According to DFT (PBE), half-Heusler ScNiBi (space group F-43m) has a theoretical band gap of 0.19 eV.
At the DFT (PBE) level, CeHg3Cd2Zn (space group #42) shows a volume of 23.4 Å³ per atom.
According to r²SCAN+rVV10, MnWO5 (space group #2) has a formation energy of -2.17 eV per atom.
According to r²SCAN+U fit to orders, Li3NiOF3 (space group #123) has a magnon bandwidth by the fit to orders of 91 meV, a Curie-Weiss temperature by the fit to orders of -350 K, a magnon speed by the fit to orders of 38.0 km/s and a mean-field Néel temperature by the fit to orders of 337 K.